Simulation summary

Calculations on the band of the bend of SiH bonded to Ge and two Si (mixed with the bend of SiH bonded to three Si; 3 modes per cell) at the reacting site before the step SiH2Cl2(g) → SiHCl2* + H* (at two bonded surface atoms (bare Ge and bare Ge)) on otherwise H-covered Si(110) (1.3 nm² cell) with r2SCAN+rVV10 yield a harmonic wavenumber (intensity-weighted mean) of 629 cm-1 and a harmonic wavenumber with D in place of H of 471 cm-1.
With LAK on r2SCAN geometries, we obtain for rhombohedral InGaZnO4 (R3m) with Zr substituting for 25% of the Ga (3.1×10²¹ dopants per cm³) (crystal with Ga and Zn in separate layers, periodic array of neutral dopants, at the undoped r2SCAN lattice, no spin-orbit coupling) (remark: the same calculation in HSE06 missed its lab check) an optical effective mass along c (undoped host with as many electrons in rigid bands) of 0.960 m_e and an optical effective mass perpendicular to c (undoped host with as many electrons in rigid bands) of 0.555 m_e.
Calculations on the NbN/o-HfO2/NbN stack in short circuit ((001)-oriented Pca2_1 film, N-terminated (111) electrodes) (8 cation planes thick, rock-salt NbN strained to fit the film, abrupt single-domain model, polarization counted from cubic fluorite) with r2SCAN+rVV10 (remark: not checked against measurements; an electrode reconstructed) yield an out-of-plane zero-field polarization of the structure in the film's middle (counted from cubic fluorite) of 65.4 μC/cm², an electric displacement field in the film's middle of 68.0 μC/cm² and an out-of-plane strain in the film's middle (relative to the bulk at the same in-plane lattice) of -0.6 %.
With HSE06, we obtain for Al on the Zn site next to the O self-interstitial (Al_Zn–O_i) in monoclinic indium gallium zinc oxide (InGaZnO4) in P2/m (Ga and Zn ordered in rows, charge 0, spin 1/2, about C1 symmetry, nucleus: Zn with 5 O at 2.00 to 2.22 Å, 2.38 Å from the atom with the most spin) (remark: this charge is never the stable one; the isotropic part lacks core polarization) an isotropic ⁶⁷Zn hyperfine coupling a of -7.85 MHz and an axial ⁶⁷Zn hyperfine coupling b (A∥ = a + 2b) of 1.50 MHz.
Calculations on the reaction PtCl2(CO)* → PtCl2* + CO* on Si-terminated PtSi(011) (axes b < a < c) with harmonic transition-state theory on r2SCAN+rVV10//rev-vdW-DF2 (remark: the same calculation in rev-vdW-DF2 missed its lab check on barriers) yield a log10 of the forward rate constant in s⁻¹ (200 °C) of 0.0, a log10 of the forward rate constant in s⁻¹ (300 °C) of 2.6, a log10 of the forward rate constant in s⁻¹ (400 °C) of 4.3 and a log10 of the backward rate constant in s⁻¹ (300 °C, per site at unit coverages) of 4.6.
With transition-state theory on rev-vdW-DF2//r2SCAN+rVV10, we obtain for the reaction O-H* + Ru(tmm)(CO)3 → O-Ru(CO)3(tmm·H)* (Ru(tmm)(CO)3 = tricarbonyl(trimethylenemethane)ruthenium) at a full inhibitor layer of trimethoxy(phenyl)silane (bound by SiPh(OMe)3 + H* → SiC8H11O2* + CH4O; 2.1 per nm²), less one molecule per cell, on non-crystalline SiO2 with 4.1 surface OH groups per square nanometer (1.45 nm² cell, gas at 10 Pa) (remark: not checked against measurements; from a constrained structure, not a true saddle; one patch of a glass that a learned potential made; the reference layer relaxed to a lower form; the slab has a lower form; with estimated vibrations) a Arrhenius activation energy of the reaction from the adsorbed state (250 °C) of 1.51 eV, a log10 of the rate constant of the reaction from the adsorbed state in s⁻¹ (250 °C) of -2.6, a log10 of the reverse rate constant in s⁻¹ (250 °C) of 0.7 and a log10 of the forward rate per site in s⁻¹, ignoring the reverse reaction (250 °C) of -10.5.
With transition-state theory on r2SCAN+rVV10, we obtain for the reaction N-H* + Si(nPr)Cl3 → N-Si(nPr)Cl2* + HCl (Si(nPr)Cl3 = trichloro(propyl)silane) on amorphous Si3N4 with 4.3×10¹⁴ cm⁻² NH2 and 4.3×10¹⁴ cm⁻² NH (1.16 nm² cell, gas at 10 Pa) (remark: this method missed its lab check on sticking probabilities; its edge-sharing tetrahedra may be unusually reactive; one patch of a glass that a learned potential made; the slab has a lower form) a log10 of the net rate per site in s⁻¹, ignoring competing reactions (150 °C) of -2.4, a log10 of the net rate per site in s⁻¹, ignoring competing reactions (250 °C) of -2.5, a log10 of the net rate per site in s⁻¹, ignoring competing reactions (350 °C) of -2.6 and a log10 of the net rate per site in s⁻¹, ignoring competing reactions (450 °C) of -2.6.
Calculations on an O atom (bonded to 3 In and 1 Zn at 2.07 to 2.34 Å) in amorphous InGaZnO_x (In/Ga/Zn molar ratio 4/1/1) (defect-free, quenched sample 4) with HSE06 on r2SCAN geometries (remark: such values missed their lab check; a learned potential made the glass; the sign means little, as η is near 1) yield a quadrupole coupling C_Q of ¹⁷O of 3.79 MHz.
Calculations on the Rh2Si-terminated MnP-type RhSi(101) / 7 atomic planes of Ta-terminated rock-salt TaN(111) / Rh2Si-terminated MnP-type RhSi(101) junction (listed from the bottom up, matched at 4:12:4 surface cells, strained by up to 3.1%, each crystal's close-packed rows turned from the last one's by 11° then 11°, the two leads aligned) with PBEsol + Landauer transport (remark: the same calculation in r2SCAN missed its lab check on sharp joins of pure metals; an idealized interface; a layer is distorted or partly rebuilt; sensitive to the cell, as the crystal has few channels) yield a specific resistance of 18.9 fΩ m², a mean electron reflection probability of 78.1 % and a Landauer conductance per area of 0.04135 ×10¹⁵ S/m².
Calculations on the stepwise complex formation equilibrium [InCl3(H2O)3] + Cl⁻ ⇌ [InCl4(H2O)2]⁻ + H2O in aqueous medium with ωB97M-V/SMD//B3LYP-D4 with 12 explicit outer waters plus a DLPNO-CCSD(T) correction found without them (remark: the same calculation in ωB97M-V/SMD missed its lab check; the method's mean absolute error on like measurements is 2.3 log units) yield a log10 of the binding constant at 25 °C of 2.4.
Calculations on a normal near-interfacial Si-Si bond (H added) in SiO2-on-Si(001) model 2 (1.9 Å into the Si from interface 1) with HSE06 (remark: one site in one model; the passivant doesn't stay bonded at the defect; the defect moves or rebonds away from this site; includes a wider rearrangement of the stack; this method missed its lab check) yield a transition level above valence band of Si (+1/0) of 0.67 eV and a transition level above valence band of Si (0/-1) of 0.96 eV.
Calculations on orthorhombic NiNbB in Cmcm (r2SCAN structure, axes c < a < b) with r2SCAN + spin-orbit coupling + Boltzmann transport with a constant mean free path (remark: the same calculation in r2SCAN missed its lab check; the mean Hall coefficient's sign depends on the scattering that is assumed; so anisotropic that a polycrystal's value can lie far from the mean) yield an ordinary weak-field Hall coefficient at 295 K (negative if electron-like) (field along a) of -1.17 ×10⁻¹⁰ m³/C, an ordinary weak-field Hall coefficient at 295 K (negative if electron-like) (field along b) of 3.41 ×10⁻¹⁰ m³/C, an ordinary weak-field Hall coefficient at 295 K (negative if electron-like) (field along c) of -2.02 ×10⁻¹⁰ m³/C and an ordinary weak-field Hall coefficient at 295 K (negative if electron-like) (averaged over directions) of 0.073 ×10⁻¹⁰ m³/C.
With PBE0-D3(BJ)/SMD//B3LYP-D4, we obtain for water attack on cluster-modeled SiGe (GeH(GeH3)(SiH3)-SiH3) with Ge-Si bond rupture in aqueous solution (3 further explicit waters, in pure water, direct path with no adduct) (remark: this method missed its lab check; ωB97M-V's barriers for Ge and SiGe are far above those from measured etch rates) a Gibbs energy barrier at 25 °C (largest rise from the reactants or any minimum reached first) of 197.9 kJ/mol and a log10 of the Eyring rate per bond in s⁻¹ (25 °C, in pure water) of -21.9.
With LAK, we obtain for yttrium on hafnium's site in a stack of monoclinic HfO2(010) sandwiched between TiN(001) electrodes (2.8 Å from the electrode's outer plane at interface 1, at a site bonded to 7 O, 9.4×10¹³ per cm²) (remark: one site in one model) a number of Bader electrons that the electrode gains from the defect of -0.44 and a Bader charge of the Y atom of 2.26 e.
With rev-vdW-DF2, we obtain for the breakup of surface-bound CHC into adsorbed CH and a C adatom on the (110) face of molybdenum already carrying 6.2 oxygen atoms per square nanometer (1.12 nm² cell) a C-C distance in the transition state (breaking bond) of 1.91 Å, a magnitude of the transition state's imaginary frequency (rigid slab) of 400 cm-1, a net Bader charge on the adsorbate in the transition state of -1.66 e and a zero-point correction to the forward barrier of -0.08 eV.
With r2SCAN+rVV10, we obtain for the band of the O-H stretch of OH bonded to Hf (one mode per cell) at the reacting site before the step O-H* + SiMe3Cl → O-SiMe3* + HCl on hydroxylated monoclinic HfO2(-111), with 2.3 terminal OH and 2.3 bridging OH per nm² (1.3 nm² cell) (remark: not checked against measurements) an infrared intensity (per cell, field normal to the surface) of 13 km/mol.